Q: What does DFT (r2SCAN) give for ZrIn3 (I4/mmm) (-1.2% biaxial strain in the (001) plane)?
A: The N(E) within ~0.2 eV of E_F is 0.306 states/eV per atom, the average Fermi velocity is 7.289 10⁵ m/s, the strain energy per atom is 4.057 meV per atom and the half-trace of the in-plane stress tensor (compression negative) is -2.545 GPa.